Task: estimate the r2SCAN result for BaHSeBr (P63mc).
Answer: stiffness matrix element C13 10.85 GPa, stiffness matrix element C33 15.75 GPa, stiffness matrix element C44 11.01 GPa and ν (Hill average) 0.382

Task: estimate the PBEsol result for orthorhombic NiPd$_{2}$Fe$_{3}$ (Imma).
Answer: length of lattice vector a 3.654 Å, length of lattice vector b 7.362 Å, c lattice constant 11.09 Å, mass density 9.778 g/cm³, ⟨d$_{NN}$⟩ 2.532 Å and smallest first-neighbour distance of iron 2.487 Å